Computed values

## Zr2Ge (I4/mcm, No. 140), (101) surface plane, slab: large
RPBE results
energy of adsorption of CO (GGA-RPBE): -2.488 eV

## Ru2Pt (P63/mmc, No. 194)
r2SCAN+rVV10 results
elastic shear modulus: 126 GPa
Young's modulus E: 333 GPa

## Zr8O3N2 (C2/m, No. 12)
r²SCAN results
elongation of the equilibrium crystal habit: 1.02
ECS flatness: 1.087
fractional area of the dominant set of symmetry-equivalent faces on the Wulff polyhedron: 19 %
surface energy weighted by Wulff facet area fractions: 1.79 J m⁻²
ΔE_f (5 nm particle): -1.722 eV atom⁻¹
equilibrium morphology sphericity: 0.95

## Ti2V2C3 (C2/m, No. 12), bromine dissolved at low concentration
r²SCAN results
enthalpy of solution of Br substituting for C: 3.44 eV
enthalpy of solution of Br substituting for C at the solubility limit: 5.25 eV
misfit volume of substitutional bromine on the carbon sublattice: 14.6 Å³